First-principles data

Formula	Space group	System	measured	Theory	Remark	Result
half-Heusler TaCoSn	-	Ge on the Sn site (Ge(Sn)), in the growth environment that most promotes this defect	-	r²SCAN with HSE06 band edges	-	defect formation energy E^f for a mid-gap Fermi level 0.24 eV
Ag2 Mn1 O6 Te1 (0001)	R3	terminated by Ag over 3 O and Te, from the bulk band edges	-	HSE06	-	E_vac − E_VBM 5.9 eV
Al1 N1	-	B on the Al site paired with Zr on the Al site (B(Al)–Zr(Al))	-	HSE06	-	pairing energy (p-type limit, EF = Ev, isolated defects minus complex) -0.15 eV; pairing energy (EF = Ev + Eg/2, isolated defects minus complex) 0.17 eV; pairing energy (neutral pair from neutral constituents, isolated defects minus complex) 0.44 eV
Ca1 O4 Zn3	Cm	Zn vacancy (V(Zn)), crystallographic site 2a located at 0.24, 0, 0.89	-	r²SCAN with HSE06 band edges	further charges may be stable	PL band width W(300 K) for electron capture by the -1 state 0.48 eV
Li8 O9 Ta2	P-1	F on the O site (F(O)), 2i site at (0.02, 0.35, 0.86), under the growth conditions most favorable for the defect	-	r²SCAN with HSE06 band edges	further charges may be stable	defect formation energy E^f for a mid-gap Fermi level -0.70 eV
double perovskite Ba2MgWO6	Fm-3m	Al on the Mg site (Al(Mg)), in the growth environment that most promotes this defect	-	r²SCAN with HSE06 band edges	further charges may be stable	defect formation energy E^f for a mid-gap Fermi level -0.71 eV
Cd1 Hg1 O2	C2/m	Li on the Hg site (Li(Hg))	-	DD-RSH-CAM	The perfect crystal gains by a distortion that a defect or a carrier set off in another calculation, so it is probably unstable at 0 K, and these numbers are for the undistorted form	trap level Et − Ev (3+/2+) 0.76 eV; trap depth Ec − Et (3+/2+) 2.13 eV; acceptor ionization energy (0/-) 1.92 eV; trap depth Ec − Et (0/-) 0.96 eV
CsDyS4	P4/nbm	Dy vacancy, in the growth that favours it most	-	r²SCAN+rVV10 with HSE06 band edges	further charges may be stable	energy of formation for net charge -3 with the electron chemical potential at the VBM 4.26 eV
CeCo4B4-type YRh4B4	-	neutral Y vacancy (V(Y)), under yttrium-rich conditions	-	r2SCAN	-	unrelaxed defect formation energy 4.52 eV; change in net magnetisation 0.0 μ_B
Ag1 Ga1 Te3 Zn1	Cm	N on the Te site (N(Te)), crystallographic site 2a located at 0.83, 0, 0.08	-	r²SCAN+rVV10 with HSE06 band edges	-	acceptor ionization energy (0/-) 0.03 eV; trap depth Ec − Et (0/-) 0.94 eV
Ce1 Cs1 S4 Si1 (110)	Pnma	terminated by S (out of 3 S) over Cs, 2 S (out of 3 S), Si, CeS, CeS, Si and 3 S	-	r²SCAN+rVV10	-	isotropic surface stress f (tensile positive) -0.1 N/m
O16 Sn7 Ti1	Immm	Sn vacancy (V(Sn)), 4i site at (0, 0, 0.25), under the growth conditions most favorable for the defect	-	r²SCAN with HSE06 band edges	-	energy of formation for net charge -4 with the electron chemical potential at the VBM 15.45 eV
Bi1 In1 Se3	Cmc2_1	Bi vacancy (V(Bi)), in the growth environment that most promotes this defect	-	r²SCAN+rVV10 with HSE06 band edges	further charges may be stable	energy of formation for net charge +1 with the electron chemical potential at the VBM 0.69 eV; energy of formation for net charge 0 with the electron chemical potential at the VBM 1.75 eV; energy of formation for net charge -1 with the electron chemical potential at the VBM 2.23 eV; energy of formation for net charge -3 with the electron chemical potential at the VBM 3.38 eV
B6 Ca1 O18 Sr6 Zr1	R-3	La on the Ca site (La(Ca)), in the growth environment that most promotes this defect	-	r²SCAN with HSE06 band edges	further charges may be stable	energy of formation for net charge +1 with the electron chemical potential at the VBM -3.46 eV; energy of formation for net charge 0 with the electron chemical potential at the VBM 1.02 eV
As1 Ga1	-	F on the As site (F(As))	-	DD-RSH-CAM	-	trap level Et − Ev (2+/0) 0.61 eV; trap depth Ec − Et (2+/0) 0.92 eV; trap level Et − Ev (0/2-) 1.52 eV; trap depth Ec − Et (0/2-) 0.01 eV
PbxSn1−xSe (x = 0.756)	Fm-3m	random-alloy phase	-	r²SCAN+rVV10	-	average volume per atom 28 A^3/atom
Ga1 N1	-	P on the N site paired with interstitial Ga (P(N)–Ga(i))	-	HSE06	-	pairing energy (p-type limit, EF = Ev, isolated defects minus complex) 0.42 eV; pairing energy (EF = Ev + Eg/2, isolated defects minus complex) 0.58 eV; pairing energy (n-type limit, EF = Ec, isolated defects minus complex) 0.63 eV; pairing energy (neutral pair from neutral constituents, isolated defects minus complex) 0.63 eV
Al3 In1 P4	P-43m	interstitial Al (Al(i))	-	HSE06	further charges may be stable	trap level Et − Ev (3+/2+) 1.24 eV; trap depth Ec − Et (3+/2+) 1.16 eV; trap level Et − Ev (2+/+) 1.72 eV; trap depth Ec − Et (2+/+) 0.69 eV; trap level Et − Ev (+/0) 2.33 eV; donor ionization energy (+/0) 0.08 eV
Ba2 Cu1 O8 P2 (20-1)	C2/m	terminated by Ba over O	-	r2SCAN	-	out-of-plane displacement of outer barium atoms (positive away from the slab centre) -0.29 Å
Ag4 Sn4 Y3 (121)	Immm	terminated by Ag over Sn	-	r2SCAN	-	out-of-plane displacement of outer silver atoms (positive away from the slab centre) -0.23 Å
O5 Sn2 Zn1 (110)	Cmcm	terminated by 2 O over O, from the bulk band edges	-	HSE06	-	E_vac − E_VBM 7.5 eV
Al1 Ga1 Mn4	P-1	neutral Al vacancy (V(Al)), under aluminum-rich conditions	-	r2SCAN	-	unrelaxed defect formation energy 1.97 eV; change in net magnetisation 0.9 μ_B
bixbyite In2O3	Ia-3	C on the O site (C(O))	-	r2SCAN	the host may rearrange around C_O(+4)	metastable trap level Et − Ev (5+/4+) 0.19 eV
C	Fd-3m	P on C's site next to interstitial H	-	HSE06	P_C–H_i(+2) is lower with its parts further apart	trap level Et − Ev (2+/+) 0.56 eV; trap depth Ec − Et (2+/+) 4.75 eV
Li2 O7 W2	P-1	neutral O vacancy (V(O)), Wyckoff position 2i (0.18, 0.91, 0.57), O-rich limit	-	r2SCAN	-	defect formation enthalpy ΔHf 5.0 eV
cubic SnTe	-	Al at infinite dilution	-	r²SCAN+rVV10	it replaces Sn	solution energy referenced to the solute chemical potential at saturation 1.00 eV; solute relaxation volume -15.5 Å³ per solute atom
K3OBr	Pm-3m	-	-	r²SCAN+rVV10	-	convex hull distance ΔE_hull 3 meV per atom; E_coh 2.94 eV per atom; mass per unit volume 2.59 g/cc
Cd3 Te4 Zn1	I-42m	N on the Te site (N(Te))	-	HSE06	-	acceptor ionization energy (0/-) 0.06 eV; trap depth Ec − Et (0/-) 1.65 eV
Tl3TcF7	Cm	-	-	r²SCAN+rVV10	-	convex hull distance ΔE_hull 35 meV per atom; E_coh 4.04 eV per atom; mass per unit volume 6.77 g/cc; formation energy per atom including spin-orbit coupling -2.176 eV per atom
H6 Li2 O6 Sn1 (010)	P2_1/c	terminated by H over half a plane of Li2O4H2, H, O and Sn, from the bulk band edges	-	HSE06	-	E_vac − E_VBM 7.4 eV
Mo1 O3 (10-1)	Pc	terminated by half a plane of O over O, from the bulk band edges	Mo1 O3 (Pnma): electron affinity = 6.4 eV	r2SCAN	-	E_vac − E_CBM 5.9 eV
Cl6 Cr1 Sc1	C2	-	-	r²SCAN+U+rVV10	-	theoretical Eg (monolayer) 3.02 eV